NiZn2 (P4/mmm) / r²SCAN / volume-specific absorption cross-section σ_abs/V of a small sphere in H₂O (400–700 nm): 24 μm²/μm³ / volume-specific absorption cross-section σ_abs/V of a small sphere in H₂O (700–1350 nm): 6.4 μm²/μm³